{"formula": "CaCdInOHS3", "sg": "R-3m", "case": "(0001)-oriented surface", "xc": "HSE06, as a correction to r2SCAN+rVV10", "ionisation energy by HSE06 at the most stable face [eV]": 7.39, "electron affinity by HSE06 [eV]": 5.32}
{"formula": "Hg2InGa2AlS8", "sg": "P2", "case": "(100) surface", "xc": "HSE06, as a correction to r2SCAN+rVV10", "remark": "about 0.7 eV less on a face of like energy", "ionisation energy by HSE06 at the most stable face [eV]": 7.48, "electron affinity by HSE06 [eV]": 4.68}
{"formula": "Cs2Te", "sg": "Pnma", "case": "(001)-oriented surface", "lab value": "Cs2Te (Pnma): ionisation energy 3.5 eV (photoemission threshold), electron affinity 0.2 eV (p-type)", "xc": "HSE06, as a correction to r2SCAN+rVV10", "remark": "edges about 0.7 eV deeper on a face of like energy", "ionisation energy by HSE06 at the most stable face [eV]": 3.26, "electron affinity by HSE06 [eV]": 0.61}
{"formula": "AlTlO3", "sg": "Pnma", "case": "(121)-oriented surface", "xc": "HSE06, as a correction to r2SCAN+rVV10", "ionisation energy by HSE06 at the most stable face [eV]": 7.37, "electron affinity by HSE06 [eV]": 5.27}
{"formula": "GaLa4N5", "sg": "Cmc2_1", "case": "(100)-oriented surface", "xc": "HSE06, as a correction to r2SCAN+rVV10", "remark": "about 0.7 eV more on a face of like energy", "ionisation energy by HSE06 at the most stable face [eV]": 2.98, "electron affinity by HSE06 [eV]": 0.98}
{"formula": "Ba2Ta2O7", "sg": "Cmcm", "case": "(010) surface", "xc": "HSE06, as a correction to r2SCAN", "ionisation energy by HSE06 at the most stable face [eV]": 8.18, "electron affinity by HSE06 [eV]": 3.68}
{"formula": "CdHgGeS4", "sg": "I-4", "case": "(001)-oriented surface", "xc": "HSE06, as a correction to r2SCAN+rVV10", "ionisation energy by HSE06 at the most stable face [eV]": 6.44, "electron affinity by HSE06 [eV]": 3.97}
{"formula": "Ac2LiNaO2Te2", "sg": "Pccm", "case": "(010)-oriented surface", "xc": "HSE06, as a correction to r2SCAN+rVV10", "ionisation energy by HSE06 at the most stable face [eV]": 4.51, "electron affinity by HSE06 [eV]": 1.32}
{"formula": "Rb14Si4Te3F24", "sg": "R3", "case": "(0001)-oriented surface", "xc": "HSE06, as a correction to r2SCAN", "ionisation energy by HSE06 at the most stable face [eV]": 3.73, "electron affinity by HSE06 [eV]": 0.36}